DFT results

- aqueous oxidation of the Si-As bond of SiH2(OH)-AsH2 (a cluster model of arsenic-doped silicon) by H2O2 with HF, alternative pathway (not the lowest found), stepwise oxidation, +3 explicit H2O, 1 M etchant preassociated: LC-ωPBE-D3(BJ)/SMD//B3LYP-D4 (remark: this method missed its lab check) ΔG‡(25 °C, largest rise from reactants or any earlier minimum) 101.1 kJ mol⁻¹
- bare HfO2(-111) in the monoclinic phase, reaction AlCl3 → AlCl2* + Cl* (dissociative adsorption), 1.31 nm² surface cell: r²SCAN+rVV10 (remark: the saddle covers only a later part of the step) calculated electronic gap of the thin slab model with its surface states in the TS structure 4.51 eV